First-principles data

| Compound | Space group | System | Method | Remark | Result |
|---|---|---|---|---|---|
| monoclinic hafnium dioxide | P21/c | C–Cu complex (C(O)–Cu(i)), charge 0, spin 1/2, on the O site with 4 Hf at a mean 2.20 Å, about C1 symmetry, nucleus: O with 3 Hf at 2.05 to 2.14 Å, 2.9 Å from the atom with the most spin | PBEsol on HSE06 geometries | - | isotropic part of the ¹⁷O hyperfine tensor -6.73 MHz; ¹⁷O dipolar hyperfine coupling T (A∥ = a_iso + 2T) -4.18 MHz; eQV_zz/h at the ¹⁷O nucleus 0.54 MHz; spin-up minus spin-down electron count in the atom's Voronoi cell 0.029 electrons |
| low quartz (silicon(IV) oxide) | - | Ge–Cu complex (Ge(Si)–Cu(i)), charge +2, spin 1/2, about C1 symmetry, nucleus: O with 2 Si at 1.65 to 1.67 Å and 1 Cu at 2.24 Å, 2.24 Å from the atom with the most spin | DD-PBE0 on HSE06 geometries | - | isotropic part of the ¹⁷O hyperfine tensor -18.3 MHz; ¹⁷O dipolar hyperfine coupling T (A∥ = a_iso + 2T) -5.00 MHz; spin-up minus spin-down electron count in the atom's Voronoi cell 0.022 electrons |
| alpha-aluminium oxide | - | C–Ca complex (CAl–CaAl), charge -1, spin 1/2, about C1 symmetry, nucleus: O with 1 C at 1.35 Å and 2 Al at 1.89 to 2.08 Å, 1.35 Å from the atom with the most spin | r2SCAN on HSE06 geometries | in a test radical the isotropic part was over 25% off the all-electron value | isotropic part of the ¹⁷O hyperfine tensor -46.2 MHz; ¹⁷O dipolar hyperfine coupling T (A∥ = a_iso + 2T) -12.9 MHz |
| monoclinic zirconium oxide | P21/c | Mg–Ta complex (MgZr–TaZr), charge -2, spin 1/2, about C1 symmetry, nucleus: O with 1 Zr at 1.98 Å, 1 Ta at 2.00 Å and 1 Mg at 2.16 Å, 2.0 Å from the atom with the most spin | HSE06 | - | isotropic part of the ¹⁷O hyperfine tensor 5.91 MHz; ¹⁷O dipolar hyperfine coupling T (A∥ = a_iso + 2T) -2.49 MHz; eQV_zz/h at the ¹⁷O nucleus -1.65 MHz; EFG asymmetry (V_xx − V_yy)/V_zz 0.86; spin-up minus spin-down electron count in the atom's Voronoi cell 0.033 electrons; site-projected net spin of s character (PAW sphere) -0.001 electrons |
| hafnium zirconate | Pc | Ag at the Hf position (AgHf), polar orthorhombic phase, Hf and Zr in alternate (001) planes, charge +1, spin 1, about C1 symmetry, nucleus: O with 2 Hf at 2.09 to 2.13 Å, 1 O at 2.19 Å and 1 Zr at 2.20 Å, 6.3 Å from the atom with the most spin | DD-PBE0 on HSE06 geometries | a lower, rearranged state exists | isotropic part of the ¹⁷O hyperfine tensor -25.7 MHz; ¹⁷O dipolar hyperfine coupling T (A∥ = a_iso + 2T) -29.1 MHz; eQV_zz/h at the ¹⁷O nucleus -4.94 MHz; spin-up minus spin-down electron count in the atom's Voronoi cell 0.357 electrons |
| monoclinic gallia | - | Hf–vacancy complex (HfGa–VGa), charge -1, spin 1/2, on the Ga site with 4 O at a mean 1.84 Å and the Ga site with 4 O at a mean 1.84 Å, about Cs symmetry, nucleus: O with 3 Ga at 1.86 to 2.04 Å, 2.73 Å from the atom with the most spin, mean of 2 alike | DD-PBE0 on HSE06 geometries | this charge is never the stable one | isotropic part of the ¹⁷O hyperfine tensor -3.49 MHz; ¹⁷O dipolar hyperfine coupling T (A∥ = a_iso + 2T) -4.96 MHz; eQV_zz/h at the ¹⁷O nucleus -2.50 MHz; spin-up minus spin-down electron count in the atom's Voronoi cell 0.025 electrons |
| cubic yttrium(III) oxide | - | N–vacancy complex (NO–VY), charge 0, spin 1, on the Y site with 6 O at a mean 2.28 Å, about C1 symmetry, nucleus: O with 4 Y at 2.29 to 2.31 Å, 3.71 Å from the atom with the most spin | DD-PBE0 on HSE06 geometries | - | isotropic part of the ¹⁷O hyperfine tensor -0.65 MHz; ¹⁷O dipolar hyperfine coupling T (A∥ = a_iso + 2T) -0.53 MHz; spin-up minus spin-down electron count in the atom's Voronoi cell 0.004 electrons |